1. PuK3Br7 [#8]: r2SCAN+rVV10 CBM effective mass 20.00 m_0
2. ScBa2HO3 [#129]: r2SCAN meta-GGA CBM effective mass 0.87 m_0
3. C4H10N4O2 [#14]: r2SCAN+rVV10 CBM effective mass 3.50 m_0
4. elpasolite Rb2NaAlF6 [Fm-3m]: r2SCAN meta-GGA CBM effective mass 0.50 m_0
5. Li2GeWO6 [#146]: r2SCAN meta-GGA CBM effective mass 1.10 m_0
6. SrMgF4 [I41/a]: r2SCAN meta-GGA CBM effective mass 0.54 m_0
7. Sr6BiAlB6O18 [#148]: r2SCAN meta-GGA CBM effective mass 5.50 m_0
8. CaAl2Te4 [P4/nbm]: r2SCAN+rVV10 CBM effective mass 0.29 m_0
9. BiRaKO4 [#107]: r2SCAN meta-GGA CBM effective mass 0.67 m_0
10. Nd(HCO2)3 [#160]: r2SCAN meta-GGA CBM effective mass 1.40 m_0
11. SnCa2Te3 [#71]: r2SCAN+rVV10 CBM effective mass 0.14 m_0
12. MoW3Te8 [#187]: r2SCAN+rVV10 CBM effective mass 0.67 m_0
13. SrLiP3O9 [#2]: r2SCAN meta-GGA CBM effective mass 0.54 m_0
14. RhY2K3O6 [#12]: r2SCAN meta-GGA CBM effective mass 5.10 m_0
15. Mo2CrKO8 [#164]: r2SCAN+U CBM effective mass 2.30 m_0
16. C4H7KO6 [#9]: r2SCAN+rVV10 CBM effective mass 4.00 m_0
17. NaKSO4 [#156]: r2SCAN meta-GGA CBM effective mass 0.56 m_0
18. Cs2IBr [#166]: r2SCAN+rVV10 CBM effective mass 0.37 m_0
19. CaCl2·2H2O [#60]: r2SCAN+rVV10 CBM effective mass 0.47 m_0
20. MnPb4S5 [#79]: r2SCAN+rVV10 CBM effective mass 0.29 m_0
21. C13H17NO4S [#4]: r2SCAN+rVV10 CBM effective mass 25.00 m_0
22. BaKAsO4 [#62]: r2SCAN meta-GGA CBM effective mass 0.46 m_0
23. La4Si2O7Se3 [I41/amd]: r2SCAN meta-GGA CBM effective mass 3.50 m_0
24. K2BiInS4 [P2/m]: r2SCAN+rVV10 CBM effective mass 0.32 m_0
25. CuGdPbSe3 [#63]: r2SCAN+rVV10 CBM effective mass 0.77 m_0
26. hemimorphite (Zn4Si2O7(OH)2·H2O): r2SCAN meta-GGA CBM effective mass 0.43 m_0
27. C13H16O3Si [#9]: r2SCAN+rVV10 CBM effective mass 22.00 m_0
28. Ta3Pb2TlO10 [#123]: r2SCAN meta-GGA CBM effective mass 0.46 m_0
29. Ca4SiN4 [#14]: r2SCAN meta-GGA CBM effective mass 0.57 m_0
30. Sr6Sb3As [#14]: r2SCAN+rVV10 CBM effective mass 0.23 m_0
31. Sr6N3H2Cl [#164]: r2SCAN meta-GGA CBM effective mass 0.90 m_0
32. MgFeSnF6 [C2]: r2SCAN+U CBM effective mass 0.70 m_0